{"compound": "GeO₂ layer on the (001) surface of germanium", "system": "Ge atom (bonded to 3 O at 1.75 to 1.77 Å and 1 Ge at 2.51 Å; 1.4 Å from the defect's centre; 2.9 Å into the amorphous GeO2 from the interface) at an O vacancy (charge 0; 1.5 Å into the amorphous GeO2 from the interface) in a stack", "method": "r2SCAN ΔSCF on HSE06 geometries", "remark": "atoms' shifts narrowly missed their lab check; one small model of the interface", "Ge 2p chemical shift relative to the same atom in the absence of the defect [eV]": -0.67}
{"compound": "C", "space_group": "Fd-3m", "system": "Ge on C's site next to Mg on C's site, charge 0, atom: Ge with 6 C at 1.86 to 2.33 Å and 1 Mg at 2.22 Å, part of the defect", "method": "r2SCAN ΔSCF", "remark": "such values missed their lab check; one k-point can split like atoms by about 0.3 eV", "Ge 2p XPS chemical shift vs. Ge on the C site (q = 0) [eV]": -0.14, "Ge 2p initial-state CLS vs. Ge_C (q = 0) [eV]": -0.11, "final-state contribution to the Ge 2p core-level shift relative to Ge on the C site in charge state 0 [eV]": -0.03}